| crystal | symmetry | case | functional | result |
|---|---|---|---|---|
| ErWB4(100) slab | Pbam | - | r2SCAN | surface energy 2.92 J/m2 |
| Rh4Zn3Al(110) slab | Im-3m | - | PBEsol | surface energy 2.08 J/m2 |
| Ca3YB8O15N | P63 | - | r2SCAN | highest vibration at Γ, without the longitudinal shift 1569 cm⁻¹; share of the strongest infrared line between 770 and 1250 cm⁻¹ in the strength of all 18 %; strength of the strongest infrared line between 770 and 1250 cm⁻¹ 5135 km/mol per formula unit; strength per volume of all the infrared lines between 770 and 1250 cm⁻¹ 48.33 km/mol per Å³; strongest infrared line between 770 and 1250 cm⁻¹ 780 cm⁻¹ |
| Sc3BiAs2 | P-3m1 | - | r2SCAN | density 6.07 g/cm³; energy above competing phases 22 meV/atom; cohesive energy 4.67 eV/atom; states at Fermi level 0.27 per eV per atom |
| HfSnS3(210) slab | P21/c | - | r2SCAN | surface energy 0.23 J/m2 |
| Cs3KHf2O6 | Pmc21 | - | r2SCAN | electronic permittivity by r2SCAN 3.18 |
| alpha-germanium telluride | R3m | temperature: 900, bands: hse06, carriers: electrons, doping: 19 | perturbation theory (r2SCAN) | electronic permittivity, as AMSET was given it 36.9 |
| Ta4W3Sn(211) slab | Im-3m | - | r2SCAN+rVV10 | surface energy 3.16 J/m2 |
| La4GeI5 | C2/m | - | r2SCAN+rVV10 | theoretical band gap 0.00 eV |
| SrPb4Te5 | Immm | - | HSE06 | theoretical band gap 1.57 eV |
| RbIrNbO6 | P2 | - | r2SCAN | density 5.63 g/cm³; energy above competing phases 21 meV/atom; cohesive energy 5.30 eV/atom |
| ordered Hg0.4Zn0.6Se | C2 | - | r2SCAN+rVV10 | net moment 0.00 μB/atom |
| ScRh2In | Fm-3m | (111) surface | r2SCAN | work function 3.11 eV |
| Ba4Bi2O | I4/mmm | - | r2SCAN+rVV10 | net moment 0.00 μB/atom |
| Ag2MgTe2 | Fdd2 | carriers: both | HSE06 | electron mass in HSE06, in the lightest direction 0.13 mₑ; electron mass in HSE06, in the heaviest direction 0.13 mₑ; assured density-of-states mass of the electrons in HSE06 0.12 mₑ; complexity factor of the electrons in HSE06 0.9; assured complexity factor of the electrons in HSE06 0.9; least vertical distance from the electrons' band to the next, near its edge, in HSE06 0.31 eV |
| Si16BC14N | P-42m | - | r2SCAN | theoretical band gap 1.40 eV |
| CuPdO2 | Pmna | start: r²SCAN | spin-polarised G0W0 from r2SCAN (with r2SCAN+U's spin-orbit coupling added) | band gap by G0W0 from r2SCAN with spin-orbit coupling 1.71 eV; splitting of the conduction edge between the spins by G0W0 from r2SCAN with spin-orbit coupling 0.00 eV; margin from the conduction edge up to the lowest empty d level by G0W0 from r2SCAN with spin-orbit coupling 0.00 eV |
| LaGaGeO5 | Pbam | - | r2SCAN | energy of formation -2.56 eV/atom |
| Li2Sc3Mg2Ni4Zn3Sb7 | I-4m2 | - | HSE06 | theoretical band gap 0.00 eV |
| YScO2S | P3m1 | temperature: 300 | Boltzmann equation in PET-MAD, on a structure that the potential relaxed and DFT didn't | mean lattice thermal conductivity at 300 K by the Boltzmann equation in a learned potential 8.39 W/(m K); lattice thermal conductivity in its best direction at 300 K by the Boltzmann equation in a learned potential 9.24 W/(m K); lattice thermal conductivity in its worst direction at 300 K by the Boltzmann equation in a learned potential 6.71 W/(m K); ratio of the best direction's lattice thermal conductivity to the worst's at 300 K by the Boltzmann equation in a learned potential 1.38; mean lattice thermal conductivity with one isotope of each element at 300 K by the Boltzmann equation in a learned potential 8.43 W/(m K); mean width of the phonons, as a share of their frequency, at 300 K by the Boltzmann equation in a learned potential 1.92 % |
| Ag3In2V3O12 | Ia-3d | - | r2SCAN+U | volume 13.0 Å³/atom |
| Mg3B4H2 | P-3m1 | spin-orbit: if heavy | r2SCAN | logarithmic mean energy of the phonons that couple in r2SCAN, with any correction for spin-orbit coupling 53.3 meV; London penetration depth without defects in r2SCAN, with any correction for spin-orbit coupling 74 nm; coherence length without defects in r2SCAN, with any correction for spin-orbit coupling 23 nm; spread of the superconducting gap over the Fermi surface in r2SCAN, with any correction for spin-orbit coupling 159 %; product of λ and the phonons' mean square energy in r2SCAN, with any correction for spin-orbit coupling 2898 meV² |
| ScTiTaMoC4 | P-6m2 | - | r2SCAN | shear modulus 190 GPa; Young's modulus 463 GPa |
| Sr2NiTiO5 | P4/mmm | - | the Bethe-Salpeter equation (on r2SCAN's bands) | binding energy of the lowest singlet exciton by the Bethe-Salpeter equation 0.718 eV; separation of the lowest singlet from the first that isn't dark 718 meV; height of the lowest singlet exciton above the lowest triplet 676.5 meV |
| Mg2Ni3Cd3 | P4/mmm | - | PBEsol | volume 15.6 Å³/atom |
| Cu3AlS4(101) slab | I-42m | - | r2SCAN | surface energy 0.68 J/m2 |
| Zn2SiSe4 | I-42m | - | G0W0 from r2SCAN (with r2SCAN's spin-orbit coupling added) | theoretical least direct gap by G0W0 with spin-orbit coupling 3.61 eV; theoretical excess of the least direct gap over the band gap by G0W0 with spin-orbit coupling 0.00 eV |
| BaTeO3 | R3c | - | r2SCAN | density 5.84 g/cm³; energy above competing phases 44 meV/atom; cohesive energy 4.62 eV/atom |
| Na7LuSeS | P3m1 | - | r2SCAN | energy of formation -0.76 eV/atom |
| Mn2BPN4 | I-4 | - | HSE06 | theoretical least direct gap 3.52 eV |
| La5Ir3 | P4/ncc | - | r2SCAN | spin polarisation of the current, negative for the minority spin 0.00 %; lowest plasma frequency of any direction 1.53 eV; highest plasma frequency of any direction 2.10 eV; resistivity times mean free path 35.0 10⁻¹⁶ Ω m²; resistivity times mean free path, along the best axis 25.5 10⁻¹⁶ Ω m²; resistivity times mean free path, along the worst axis 43.1 10⁻¹⁶ Ω m² |
| CdAsP | I212121 | - | HSE06 | theoretical band gap 1.16 eV |